Simulation summary

TaB₂ in No. 191, interstitial O (Oᵢ) diffusion by r2SCAN+rVV10 on rescaled r2SCAN geometries (remark: not checked against measurements; the real crystal is probably full of vacancies, unlike this ideal one; a lower path may have been missed) → Em (3D diffusion, without ZPE) 1.34 eV, activation energy for three-dimensional migration including r2SCAN zero-point energy 1.29 eV
zircon-type HfSiO₄, P-for-Si substitution adjacent to a P-for-Si substitution, most favourable atomic arrangement for each defect charge by HSE (remark: the pair may not be bound; not checked against measurements) → hydrostatic strain-induced shift in formation energy for charge state q = -2 at ΔV/V = -1.5%, with EF at the valence band maximum 177 meV, hydrostatic strain-induced shift in formation energy for charge state q = -2 at ΔV/V = +1.5%, with EF at the valence band maximum -205 meV, change in defect formation energy at -2% biaxial strain in the (001) plane for charge state -2, with the Fermi level at the VBM 223 meV, change in defect formation energy at +2% biaxial strain in the (001) plane for charge state -2, with the Fermi level at the VBM -378 meV, change in defect formation energy at -1% strain under uniaxial stress along [100] for charge state -2, most favorable orientation, Fermi level at the VBM 49 meV, change in defect formation energy at +1% strain under uniaxial stress along [100] for charge state -2, most favorable orientation, Fermi level at the VBM -90 meV
AuAl₂ in No. 225, Zn-for-Al substitution, chemical potentials bounded by the elemental phases or spontaneous vacancy formation, competing compounds not considered by PBEsol on r2SCAN geometries (remark: not checked against measurements) → Zn impurity formation energy in the Au-rich limit, referenced to bulk Zn -0.21 eV, Zn impurity formation energy in the Al-rich limit, referenced to bulk Zn 0.47 eV
reaction AlH(CH3)2* → AlH(CH3)* + CH3* on Al-terminated θ-CuAl2(001) precovered with 3.8 (Cp) per nm², surface cell area 1.83 nm² by optB88-vdW//rev-vdW-DF2 (remark: the same calculation in rev-vdW-DF2 missed its lab check on clean surfaces' barriers; the barrier may be far too high, as the path may not begin at the reactant's lowest pose; the saddle has no imaginary mode on a rigid slab; the surface itself rearranges; the layer rearranges into a higher form than its reference, and a lower one may exist; the search may have missed a lower arrangement of the layer) → transition-state energy relative to the gas-phase reactant 0.35 eV
bare anatase TiO₂(101) slab, ordered monolayer of the thiol C7H8S (R-SH → RS* + H*, R = benzyl, H* on a surface anion), packing density 5.17 molecules/nm², 2 per supercell by rev-vdW-DF2 (remark: protons moved, so the layer isn't quite the equation's product) → average number of bonds formed with the substrate 1 per molecule, average length of the bonds between the molecule's sulfur and surface titanium 2.60 angstrom
beta-Si₃N₄ in No. 176, Hf-for-Si substitution adjacent to a Mg-for-Si substitution, charge -1, spin 1/2, about Cs symmetry, nucleus: Si with 4 N at 1.73 to 1.75 Å, 3.23 Å from the atom with the most spin, mean of 2 alike by DD-PBE0 on HSE06 geometries (remark: the isotropic part lacks core polarization) → ²⁹Si a_iso 3.02 MHz, anisotropic ²⁹Si hyperfine constant b (A∥ = a + 2b) -0.54 MHz
4H-SiC in P63mc, B on C's site next to S on C's site, 4H polytype, charge 0, C1 but nearly Cs symmetry by HSE06 at r2SCAN's lattice → interatomic distance d_B–Si from the defect B, averaged over 4 adjacent Si atoms 1.902 angstrom
titanium diffusion along the (112̄3)[11̄00] symmetric tilt grain boundary in hexagonal close-packed ruthenium by r²SCAN (remark: this method missed its lab check) → vacancy-mediated migration barrier of substitutional Ti on Ru sites along [11̄00], as an Ti–vacancy pair 1.33 eV, vacancy-mediated migration barrier of substitutional Ti on Ru sites along [112̄2̄], as an Ti–vacancy pair 1.62 eV, activation energy for migration of the Ti interstitial or interstitialcy along [11̄00] 0.90 eV
α-Al₂O₃ in No. 167, interstitial Pd, in the lowest-energy configuration along its migration path by GGA-PBEsol (remark: the supercell may bias an open shell's anisotropy; not checked against measurements) → minimum principal component of the elastic dipole tensor, charge state +2, Fermi level at the valence band maximum (positive for expansion) 18.1 eV, middle principal elastic dipole moment at charge +2, Fermi level at VBM (sign convention: positive expands the crystal) 18.1 eV, largest elastic dipole eigenvalue at charge +2, Fermi energy at the valence-band maximum (positive if the lattice expands) 41.8 eV
Si, substitutional Zn impurity adjacent to interstitial Ni, charge 0, spin 1, about C3v symmetry, nucleus: Si with 4 Si at 2.34 to 2.36 Å, 4.92 Å from the atom with the most spin, mean of 3 alike by HSE (remark: the ground state is unsure) → spin density integrated over the atom's Voronoi cell 0.020 electrons, spin-up minus spin-down s occupation in the atom's PAW sphere 0.002 electrons, spin-up minus spin-down p occupation in the atom's PAW sphere 0.010 electrons
ordered Mg₀.₁₂₅Zn₀.₈₇₅Se in No. 216, Ru-for-Zn substitution, chemically ordered alloy, 4b site, 4 Se neighbors, mean bond length 2.47 Å by DD-RSH-CAM → emission bandwidth at 300 K for hole capture by a center of charge -1 0.24 eV
SiH3(NMe2) adsorbed on bare NiO(100), molecularly adsorbed at 0.73 per nm² by RPBE-D3//r2SCAN+rVV10 (remark: not checked against measurements; no Hubbard U) → adsorption energy, defined as E(adsorbate/surface) − E(surface) − E(free adsorbate) -1.73 eV
pristine TiN(100), O atom (bonded to C and Si, and to Ti of the surface; O-C 1.43 Å, O-Si 1.70 Å, O-surface Ti 2.21 Å) of intact adsorbed Si(OEt)4, adsorption density 0.86 nm⁻² by RPBE ΔSCF on r2SCAN+rVV10 geometries (remark: its lab check passed, but had no case like this; the hole is probably overscreened in this small cell) → O 1s BE (vs. EF, one-point calibration to experiment) 533.34 eV
single Cl atom on free-standing h-BN (monolayer), four-atom vacancy of one N and its three neighbours, 6 rim–H terminations, at its landing site by RPBE-D3(0) on r2SCAN+rVV10 geometries → net spin magnetisation 1 μ_B
SnSSe (Se-Sn-S from the bottom) on GaSe bilayer with the GaSe layer on AbbA and the SnSSe layer on BaC sites, bottom-up stacking notation, uppercase anions, strained into a commensurate 1×1 cell by HSE06 on r2SCAN+rVV10 geometries (remark: not checked against measurements) → theoretical bandgap 1.34 eV
amorphous InGaO_x (In/Ga = 2/1), O atom (bonded to 2 In and 2 Ga; to 3 In and 2 Ga without the defect; 3.24 Å from the defect) at an O vacancy holding two H (charge 0; as two H on metals; the missing O was bonded to 2 In and 2 Ga; nearest metals Ga at 2.0 Å, Ga at 2.0 Å, In at 2.6 Å, In at 2.6 Å and Ga at 3.5 Å) by r²SCAN (remark: not checked against measurements; a learned potential made the glass; with the core hole its sign may differ) → O 1s XPS binding energy shift (initial-state approximation) referenced to the mean of all O sites in the defect-free film 0.19 eV, initial-state ΔBE(O 1s) vs. the same atom without the defect 0.06 eV
an intermediate of the gas-phase ligand exchange NiCl2 + AlH(CH3)2 → NiHCl + Al(CH3)2Cl, triplet, with both the old and the new bonds by ωB97X-D3(BJ) → distance between the Al and Cl atoms that become bonded in the reaction 2.31 angstrom, Mayer bond order of the Al–Cl bond formed in the reaction 0.56
ZnO, Sb-for-Zn substitution, total magnetic moment 1 μB for q = +2 and 0 μB for q = +1 by DD-r2SCAN (remark: one charge is never the lowest (negative U); such values missed their lab check) → 0 K emission peak width (FWHM) for capture of a CBM electron by the +2 charge state 0.36 eV, emission bandwidth at 0 K for hole capture by a center of charge +1 0.43 eV
Ni₂Si in No. 62, interstitial Re by RPBE on r2SCAN geometries (remark: not checked against measurements; it pushes an atom of Ni off its site) → solution energy of Re relative to bulk Re 3.61 eV
single added Mo atom in borophosphosilicate glass of composition B:P:Si = 3:2:14, charge +1, Fermi level at the gap centre, ⟨lowest-energy site⟩ averaged over the simulation cells by DD-PBE0 on r2SCAN geometries (remark: not checked against measurements; the glass is a bond-switching model; this method may prefer other sites) → E_sol vs. isolated Mo atom -2.06 eV
a free-standing (110) film of 4 cation layers cut from rutile (P42/mnm) GeO2, 2×1 cell, with 1 × (O replaced by 2 Cl) on each face per 36 Å² cell by r2SCAN+rVV10 (remark: the same calculation in HSE06 missed its lab check; the k-mesh can miss a band edge) → E_vac − E_VBM(bulk) averaged over both surfaces 8.43 eV
hexagonal La₂O₃ in No. 164, F-for-O substitution adjacent to a Zr-for-La substitution, charge -1, spin 1/2, on the O site with 6 La at a mean 2.73 Å, about C1 symmetry, nucleus: Zr with 5 O at 2.05 to 2.20 Å, part of the defect, 4.22 Å from the atom with the most spin by HSE (remark: the cell is far too small for this state; the isotropic part is numerically unsure by about 3 MHz; the isotropic part lacks core polarization) → isotropic hyperfine parameter a for zirconium-91 1.55 MHz
otherwise clean (001) surface of GaAs in the β2(2×4) structure, reaction AsHC(CH3)3* → AsH* + H* + CH2C(CH3)2(g) (β-hydride elimination; the group's β H atom goes to a surface Ga atom that is two bonds from its site) at a threefold atom at the trench's edge and the dimer atom that it bears (Ga-AsHC(CH3)3 and As-H), 2.55 nm² surface cell by HSE06-D3(BJ)//r2SCAN+rVV10 (remark: not checked against measurements; a lower path may exist; the reference surface relaxed to a lower form) → activation barrier 2.81 eV, reverse activation energy from an intermediate 1.40 eV
the reaction Ni(CH2CHCH2)(Cp)* + H* → Ni(CH2CHCH2)* + CpH* on Al/Ni-terminated NiAl(110) precovered with 10.7 H per nm², 0.94 nm² cell by harmonic transition-state theory on rev-vdW-DF2 (remark: this method missed its lab check on clean surfaces' barriers; the layer rearranges into a higher form than its reference, and a lower one may exist; the path may rise further; only an estimate, as no saddle converged; may be too fast, as any rise to the separated fragments isn't counted) → log10 of the site-normalized forward rate constant in s⁻¹ at unit coverages, 200 °C -0.6, log10 of the site-normalized forward rate constant in s⁻¹ at unit coverages, 300 °C 1.7, log10 of the site-normalized forward rate constant in s⁻¹ at unit coverages, 400 °C 3.3
Ag, In-vacancy complex, in the lowest-energy configuration along its migration path by r²SCAN (remark: a rival form or path lies close; the same calculation in PBEsol missed its lab check) → minimum principal component of the elastic dipole tensor (positive = expansive) -1.3 eV, median of the three elastic dipole tensor eigenvalues (positive when the crystal tends to expand) -1.1 eV, highest principal component of the elastic dipole tensor, P_max (positive for expansion of the host) -0.7 eV
WSi₂ in No. 139, Rh diffusion by exchange with a vacancy, substitutional on the Si site, paired with V_Si by optB86b-vdW on r2SCAN geometries (remark: not checked against measurements; may not be converged with the cell's size) → solute–vacancy binding enthalpy at 0 K (positive when the pair is bound) 0.25 eV
RhSi in No. 62, Co dissolved, chemical potentials bounded by the elemental phases or spontaneous vacancy formation, competing compounds not considered by optB86b-vdW on r2SCAN geometries (remark: the same calculation in r2SCAN missed its lab check) → Q (V_Si mechanism, equilibrium, Rh-rich, from the most stable site) 2.52 eV, Si-rich equilibrium activation enthalpy of diffusion via V_Si, with its most stable site as the zero of energy 7.22 eV
bixbyite In₂O₃ in No. 206, Mn-for-In substitution, C2-symmetric In site, charge +2, 2 unpaired electrons, free-carrier scattering excluded, 1×10²⁰ defects cm⁻³ by HSE06 (partly with r2SCAN force constants) + T-matrix and Boltzmann transport (remark: the same calculation in r2SCAN missed its lab check on dopants that give free carriers; leaves out scattering by the defect's spin or reorientation) → κ_lat at 300 K with the defects modeled as pure mass disorder 12.5 W/m-K
trisilylamine adsorbed on fluorinated rutile SnO2(110), with 4.7 terminal F and 4.7 bridging F per nm², molecularly adsorbed at 0.78 per nm² by r2SCAN+rVV10 (remark: the gap nearly closes, so it's sensitive to the cell and method; at best metastable, as a reacted form is lower in r2SCAN+rVV10) → change in nonlocal dispersion energy on adsorption -0.39 eV
amorphous Hf₀.₅Zr₀.₅O₂/amorphous SiO₂ heterostructure, O atom (bonded to 3 Zr at 2.06 to 2.16 Å; 2.2 Å from the defect's centre; 5.6 Å into the amorphous Hf0.5Zr0.5O2 from the interface) at interstitial H (charge +1; 4.6 Å into the amorphous Hf0.5Zr0.5O2 from the interface) in a stack by r2SCAN ΔSCF on HSE06 geometries (remark: atoms' shifts narrowly missed their lab check; one small model of the interface) → XPS binding-energy shift of O 1s from the same atom's defect-free value 0.21 eV
dissociation of adsorbed Al(CH₃)₂ClF into adsorbed Al(CH₃)ClF and CH₃ on the Al-terminated (110) surface of D0₂₃ ZrAl₃ by r2SCAN+rVV10//rev-vdW-DF2 (remark: this method puts whole depositions too far uphill) → reaction energy with each species adsorbed separately -0.19 eV
bare W(110), C atom (in CH3; bonded to 3 H, and to 3 W of the surface) of the adsorbed product of the step NMe2* → NMe* + CH3* (earlier: NMe2 is adsorbed alone), coverage 0.88 per nm² by r2SCAN+rVV10 (remark: the product may have lower forms) → minimum bond distance r_min(C–H) 1.11 angstrom, longest C–H bond 1.13 angstrom, closest C–W contact distance to the surface 2.26 angstrom, d_max(C–W_surf) 2.44 angstrom, Δz above the uppermost heavy atom of the adsorbate-free surface 1.7 angstrom